Calculated properties

- a-SiO2 slab with 4.1 surface OH per nm², reaction [C2H3O2]* + HfCl4 → Cl* + [C2H3O2]HfCl3 at a full inhibitor layer of acetic acid (bound by AcOH + OH* → C2H3O2* + H2O; 3.4 per nm²), less one molecule per cell,, in-plane cell area 1.45 nm², pressure of the gas 10 Pa: transition-state theory on rev-vdW-DF2//r²SCAN+rVV10 (remark: not checked against measurements; one patch of a glass that a learned potential made; the slab has a lower form; with estimated vibrations) log10(net TOF / s⁻¹) at 150 °C, without competing reactions -5.4, log10(net TOF / s⁻¹) at 250 °C, without competing reactions -4.5, log10(net TOF / s⁻¹) at 350 °C, without competing reactions -3.9